DFT (r2SCAN) predicts that Cd2TiSnO6 (R3, no. 146) (remark: doubtful) has a reciprocal of the direction-averaged inverse hole effective mass of 1.352 mₑ.
RPBE gives ScTaGa2 (Pmmm, no. 47) a V/N of 18.0 A^3/atom.
DFT-PBE gives MnFePtNi (Pmmm, no. 47) (under biaxial strain of +0.8% in the (010) plane) a V/N of 13.2 A^3/atom.
PET-MAD-S 1.6 (machine-learned potential) predicts that Li8SiGeO8 (Amm2, no. 38) ([010] axis strained uniaxially by +0.5%) has a strain-induced change in total energy of 0.109 meV per atom and a uniaxial normal stress (compression negative) of 0.764 GPa.
HSEsol predicts that perovskite KMgH3 (under biaxial strain of +0.75% in the (001) plane) has a computed min. direct gap of 5.765 eV.
DFT-PBE gives Zr2PtNiSi4 (Pm, no. 6) (under biaxial strain of +2% in the (001) plane) a computed band gap E_g of 0.00 eV.
B3LYP gives K3BaSe2I (P4/mmm, no. 123) a computed band gap E_g of 2.05 eV.
SevenNet-0 (machine-learned potential) gives Na6PBi (P-6m2, no. 187) (remark: without LO-TO splitting) a highest phonon wavenumber at q = 0 (without LO–TO splitting) of 189 cm^-1.